DFT results

Compound, Case, Theory, Shortest Re–F bond length (central atom to ligand) [angstrom], max. central atom-ligand distance d(Re-F) [angstrom], Narrowest F–Re–F angle [deg], Largest angle subtended at Re by two F atoms [deg]
gaseous ReF5, name: rhenium pentafluoride, ωB97X-D3(BJ), 1.812, 1.896, 90, 180